Calculated properties

Pm-3m Cu3Au (100) on top of Fm-3m LuN (100) | r2SCAN+rVV10 | shortest interatomic distance across the interface: 2.00 angstrom | interface dipole potential step ΔV: 1.64 eV
P63/mmc InGaO3 (0001) contacted by P63/mcm Zr5Al3C (10-10) | r2SCAN+rVV10 with HSE06 band edges (remark: this method failed a lab check: a barrier's change between two metals on one substrate) | n-type SBH: -0.540 eV | p-type SBH: 3.84 eV